BaIrRhP2 (I-4m2) was studied in optB88-vdW, where its formation enthalpy equals -0.95 eV/atom. PtHfSe<sub>2</sub>Te<sub>2</sub> (P-3m1, trigonal) was studied in HSE (remark: doubtful: it includes the strain energy of another functional's geometry), where its formation enthalpy equals -0.72 eV/atom.